Simulation summary

crystal, space group, case, method, result
CoSi2, R-3m, "cobalt-site gold, under -1% of biaxial strain in the (111) plane, 1 in 8", GGA-PBEsol, lattice constant a 3.719 Å; lattice constant c 9.502 Å; mean distance from the doped site to its 8 nearest neighbours 2.478 Å; change in volume per atom 2.401 %
Hf3S2Se2Te2, -, "tellurium-site phosphorus in a sheet, 1 in 6", r2SCAN meta-GGA, lattice constant a 3.730 Å; lattice constant b 19.63 Å; height between the outermost atoms 3.843 Å; mean distance from the doped site to its 3 nearest neighbours 2.507 Å; change in area per atom -1.683 %
ZrTiN, Cmmm, "O substituting for N (next to 2 Ti and 4 Zr), 12.5% O", GGA-PBE, lattice constant a 7.034 Å; lattice constant b 7.681 Å; lattice constant c 3.170 Å; mean distance from the doped site to its 6 nearest neighbours 2.227 Å; change in volume per atom -0.056 %
HfGeO4, Cmmm, -, GGA-PBE, lattice constant a 6.570 Å; lattice constant b 6.713 Å; lattice constant c 3.081 Å